Simulation summary

According to PBEsol, the (11-20) surface of Cr4InAlC2 in P-6m2 (4.3 Å film) has a γ_surf of 2.52 J m⁻².